Calculated properties

Formula, Space group, observed, Method, Result
cesium magnesium tin telluride Cs2Mg2SnTe4, C2/m, -, r2SCAN+rVV10 shifted to the HSE06 gap, refractive index at 589 nm (nearly perpendicular to the ab plane) 2.87; refractive index at 589 nm (at 9° from a) 2.98; refractive index at 589 nm (along b) 3.04
thallium actinium telluride TlAcTe2, R-3m, -, r2SCAN+rVV10 shifted to the HSE06 gap, refractive index at 589 nm (across c) 3.21; refractive index at 589 nm (along c) 3.16
rubidium strontium tungsten oxide Rb2Sr2WO6, C2/m, -, r2SCAN shifted to the HSE06 gap, refractive index at 589 nm (nearly perpendicular to the ab plane) 1.83; refractive index at 589 nm (at 7° from a) 1.87; refractive index at 589 nm (along b) 1.89
AgSbSeS, R3m, -, r2SCAN shifted to the HSE06 gap+SOC, refractive index at 589 nm (across c) 4.13; refractive index at 589 nm (along c) 3.50
ReCs2Cl5F, I4mm, -, r2SCAN+rVV10 shifted to the HSE06 gap, refractive index at 589 nm (across c) 1.84; refractive index at 589 nm (along c) 1.76
potassium strontium zirconium selenide K2SrZrSe4, P2/m, -, r2SCAN+rVV10 shifted to the HSE06 gap, refractive index at 589 nm (at 41° from c) 2.46; refractive index at 589 nm (along b) 2.77; refractive index at 589 nm (at 24° from a) 2.84
tantalum oxide Ta2O5, C2/m, "Ta2O5 (phase not stated): refractive index = 2.24 (single crystal, at 514.5 nm)", r2SCAN+rVV10 shifted to the HSE06 gap, refractive index at 589 nm (along b) 2.04; refractive index at 589 nm (along a) 2.05; refractive index at 589 nm (along c) 2.34
BiPbO2At, I4mm, -, r2SCAN shifted to the HSE06 gap, refractive index at 589 nm (across c) 3.04; refractive index at 589 nm (along c) 2.74
Ni4Zn3Sb2O12, C2/c, -, r2SCAN+U shifted to the HSE06 gap, refractive index at 589 nm (at 32° from c) 2.01; refractive index at 589 nm (along b) 2.03; refractive index at 589 nm (at 50° from a) 2.05
strontium cadmium bromide SrCd3Br8, R-3m, -, r2SCAN+rVV10 shifted to the HSE06 gap, refractive index at 589 nm (across c) 1.99; refractive index at 589 nm (along c) 1.96
SrH2Br4, I-42d, -, r2SCAN+rVV10 shifted to the HSE06 gap, refractive index at 589 nm (across c) 1.95; refractive index at 589 nm (along c) 1.75
Pb2TeI2, P-3m1, -, r2SCAN shifted to the HSE06 gap+SOC, refractive index at 589 nm (across c) 4.79; refractive index at 589 nm (along c) 4.39
rubidium neptunium sulfide Rb5NpS6, C2/m, -, r2SCAN+rVV10 shifted to the HSE06 gap, refractive index at 589 nm (at 29° from a) 2.58; refractive index at 589 nm (along b) 2.60; refractive index at 589 nm (at 49° from c) 2.63
strontium cadmium bismuth hydride SrCdBiH, P4/nmm, -, r2SCAN shifted to the HSE06 gap, refractive index at 589 nm (across c) 4.57; refractive index at 589 nm (along c) 4.74
Bi3O14P3, C2, -, r2SCAN shifted to the HSE06 gap, refractive index at 589 nm (at 5° from a) 1.82; refractive index at 589 nm (along b) 1.82; refractive index at 589 nm (nearly perpendicular to the ab plane) 1.90
Nd4FeOS6, P63mc, -, r2SCAN shifted to the HSE06 gap, refractive index at 589 nm (across c) 2.50; refractive index at 589 nm (along c) 2.70
cesium rubidium bismuth fluoride CsRbBiF6, P-31c, -, r2SCAN shifted to the HSE06 gap, refractive index at 589 nm (across c) 1.51; refractive index at 589 nm (along c) 1.49
PaOSBr, R3m, -, r2SCAN+rVV10 shifted to the HSE06 gap, refractive index at 589 nm (across c) 2.94; refractive index at 589 nm (along c) 2.62
RbCuNpSe3, Cmcm, -, r2SCAN+rVV10 shifted to the HSE06 gap, refractive index at 589 nm (along a) 3.11; refractive index at 589 nm (along b) 2.47; refractive index at 589 nm (along c) 3.61
GdBa2O3Br, P4/nmm, -, r2SCAN shifted to the HSE06 gap, refractive index at 589 nm (across c) 1.93; refractive index at 589 nm (along c) 1.97
strontium plutonium oxide SrPuO3, Imma, -, r2SCAN shifted to the HSE06 gap, refractive index at 589 nm (along a) 2.00; refractive index at 589 nm (along b) 2.18; refractive index at 589 nm (along c) 2.04
TlCdN3O6, R3, -, r2SCAN shifted to the HSE06 gap, refractive index at 589 nm (across c) 1.87; refractive index at 589 nm (along c) 1.88
AlLi3SiO5, Pna21, -, r2SCAN shifted to the HSE06 gap, refractive index at 589 nm (along a) 1.60; refractive index at 589 nm (along b) 1.59; refractive index at 589 nm (along c) 1.60
cadmium technetium chloride CdTcCl6, P-31m, -, r2SCAN+rVV10 shifted to the HSE06 gap, refractive index at 589 nm (across c) 2.02; refractive index at 589 nm (along c) 2.14
dysprosium gallium sulfide Dy3GaS6, Cmc21, -, r2SCAN shifted to the HSE06 gap, refractive index at 589 nm (along a) 2.57; refractive index at 589 nm (along b) 2.52; refractive index at 589 nm (along c) 2.57
Ba2TmO3F, P4/nmm, -, r2SCAN shifted to the HSE06 gap, refractive index at 589 nm (across c) 1.85; refractive index at 589 nm (along c) 1.87
Tl2Pd3P4O14, Imma, -, r2SCAN shifted to the HSE06 gap, refractive index at 589 nm (along a) 1.91; refractive index at 589 nm (along b) 1.89; refractive index at 589 nm (along c) 1.86
rubidium lead copper chloride RbPbCuCl6, C2, -, r2SCAN+rVV10 shifted to the HSE06 gap, refractive index at 589 nm (at 38° from c) 1.98; refractive index at 589 nm (at 47° from a) 2.21; refractive index at 589 nm (along b) 2.47
UTl2Te2O8, P-1, -, r2SCAN shifted to the HSE06 gap, refractive index at 589 nm (at 26° from b) 2.03; refractive index at 589 nm (at 45° from a) 2.11; refractive index at 589 nm (at 24° from c) 2.18
CuC12N4H8Br2, P-1, -, r2SCAN+rVV10 shifted to the HSE06 gap, refractive index at 589 nm (at 19° from b) 1.73; refractive index at 589 nm (at 32° from a) 1.91; refractive index at 589 nm (at 19° from c) 2.11
CoFePaO6, P42nm, -, r2SCAN+U shifted to the HSE06 gap, refractive index at 589 nm (across c) 3.04; refractive index at 589 nm (along c) 3.45
C12H12N6O4, P-1, -, r2SCAN+rVV10 shifted to the HSE06 gap, refractive index at 589 nm (at 47° from a) 1.50; refractive index at 589 nm (at 38° from c) 1.77; refractive index at 589 nm (at 49° from a) 2.11